First-principles data

- TaNbCo4 (space group P-6m2), +1.2% biaxial strain in the (0001) plane: DFT-PBEsol volume 12.4 Å³/atom